Compound & System & Theory & Remark & Result \\
\hline
clean Si(111)-2×2 with adatoms & band of the antisymmetric B-H stretch of BH3 bonded to Si (2 modes per cell) at the reacting site after the step B2H6(g) → BH3* + BH3(g) (at an adatom and the nearest rest atom (bare Si and bare Si)), 1.5 nm² cell & r2SCAN+rVV10 & the product may have lower forms & mean length of the stretching bonds 1.216 Å; Cartesian force constant between the bond's two atoms (along the bond) 18.3 eV/Å² \\
a-SiO2 surface at a coverage of 4.1 OH/nm² & band of the symmetric N-C stretch of CH3 bonded to N (mixed with the rock of CH3 bonded to N; 2 modes per cell) at the reacting site before the step O-H* + O-Hf(C5H5)(NMe2)2* → (O)2Hf(C5H5)(NMe2)* + HNMe2 (earlier: HfCp(NMe2)3 binds at O-H and loses NMe2 as HNMe2), A_cell = 1.5 nm² & rev-vdW-DF2 & one small patch, and a learned potential made the glass & mean length of the stretching bonds 1.466 Å \\
β-Si3N4(0001) with 6.0 NH2 and 6.0 NH per nm² & band of the N-H stretch of hydrogen-bonded NH bonded to two Si (the higher in wavenumber of 2 such; one mode per cell) at the reacting site after the step N-H* + SiH2I2 → N-SiH2I* + HI, 1.5 nm² cell & r2SCAN+rVV10 & the product may have lower forms & mean length of the stretching bonds 1.025 Å; Cartesian force constant between the bond's two atoms (along the bond) 36.5 eV/Å²; hydrogen-bond length from H to N 2.13 Å \\
hydroxylated (0001) surface of α-Al2O3 at a bridging OH coverage of 15.3 nm⁻² & band of the O-H stretch of hydrogen-bonded OH bonded to two Al (the lower in wavenumber of 2 such; one mode per cell) at the reacting site after the step O-H* + MoCl5 → O-MoCl4* + HCl, A_cell = 1.4 nm² & DFT (PBEsol) & the product may have lower forms & mean length of the stretching bonds 0.989 Å \\